Simulation summary

Compound; Space group; Case; Functional; Remark; Result
Bi2Se2Te; #71; (100) face, 12.7 Å slab; LDA; -; VBM depth below vacuum 5.45 eV
FeAuZn; #129; (001) face, 9.5 Å slab; HSE12s; -; net spin moment 1.03 μ_B/atom
CaNiO3; #167; (11-20) face, 5.3 Å slab; PET-OMAD-S (machine-learned potential); -; γ_surf 0.86 J/m2
HfPt2O6; #162; -; SevenNet-0 (machine-learned potential); -; "C44 92.47 GPa; polycrystalline Poisson's ratio ν (Hill average) 0.356; speed of sound (longitudinal, polycrystalline) 5.157 km s⁻¹; aggregate shear-wave velocity V_S 2.438 km s⁻¹; Debye temperature Θ_D from the average sound velocity 360.3 K"
Ge2MgSb7Te14; #156; intermediate defect pair; LDA; doubtful: it includes the strain energy of another functional's geometry; defect–defect interaction energy (negative if attractive) 0.173 eV
TiNb2Mo3; #35; neutral niobium monovacancy (next to 10 Nb and 4 Ti), cell size N_atoms = 24; r2SCAN; -; electronic DOS in a window of about ±0.4 eV centered on the Fermi energy 0.879 states/eV per atom
YSc2N3; #63; carbon-on-nitrogen substitution (next to 4 Sc and 1 Y), substitution level 1/18; LDA; -; "calculated largest energy gap near the Fermi level 0.268 eV; calculated occupied-unoccupied gap 0.000 eV"
Sc2Mo2Cr7Co; #35; near configuration; AM05; doubtful: it includes the strain energy of another functional's geometry; defect–defect interaction energy (negative if attractive) -0.150 eV
Cd4SSe3; C2/m; (010) surface, 3.9 Å film; r2SCAN; -; γ_surf 0.43 J/m2
ScGa2AlO6; #15; (001) face, 7.7 Å slab; LDA; doubtful: it includes the strain energy of another functional's geometry; γ_surf 1.66 J/m2
In8GaSi; #1; -; OFR2; -; electronic DOS in a window of about ±0.4 eV centered on the Fermi energy 0.440 states/eV per atom
Ir3Co; #166; (11-20) face, 6.7 Å slab; r2SCAN; -; net spin moment 0.71 μ_B/atom
Sc2PbHfO6; R3; Mn substituting for Sc (site 2 of 2), 1 in 8; TM; doubtful: it includes the strain energy of another functional's geometry; energy of substitution 5.54 eV
NbVS5; #11; 2D sheet, 1 monolayer; vdW-DF2; -; electronic DOS in a window of about ±0.2 eV centered on the Fermi energy 0.404 states/eV per atom
InB2P2As; P3m1; Se substituting for As, 1 in 4; r2SCAN+SOC; -; energy of substitution 1.28 eV
CsLiCdTe2; #119; -; PBEsol+D3; -; bulk elastic modulus 24 GPa